DFT results

formula, system, method, remark, result
β-Si3N4(10-10) with 4.5 NH2 and 4.5 NH per nm², "etch step (*N)3Si(NH2) + HF(g) + NH3(g) → (*N)3SiF + NH3(g) + NH3(g) (HF replacing NH2, with NH3 as the proton's relay), 1.32 nm² cell", rev-vdW-DF2//r²SCAN+rVV10, r2SCAN+rVV10 missed its lab check on barriers, activation energy E_a with respect to the adsorbed reactant state 0.81 eV
hydroxylated cubic bixbyite Y2O3(111) with 3.1 bridging OH groups per nm², "reaction O-H* + AlMe3 → O-AlMe2* + CH4 (first ligand exchange), slab model with a 1.94 nm² lateral cell", RPBE//r²SCAN+rVV10, not checked against measurements, "adsorption energy of the reactant before it reacts (negative values mean binding) -1.23 eV; overall reaction energy, from separated reactants to separated products -1.29 eV; energy of reaction from isolated reactants to isolated products, at the best site identified -2.00 eV; reaction energy ΔE, separated reactants → adsorbed products (before desorption) -1.18 eV; E_des of the gaseous product -0.11 eV"